DFT results

## aminated (001) surface of monoclinic HfO$_2$ with 3.8 bridging NH$_2$ and 3.8 bridging OH groups per nm², surface Hf atom (bonded to 5 O and N, and to O of the adsorbate; 1.3 Å below the adsorbate-free surface's top heavy atom) beside intact adsorbed H2O2, coverage 0.95 per nm²
PBEsol ΔSCF on r2SCAN+rVV10 geometries results
remark: its lab check passed, but had no case like this; the surface is metastable, as it has a lower form; less sure for a transition metal in a compound
core-level Hf 4f7/2 binding-energy shift (relative to the substrate's own line): -0.16 eV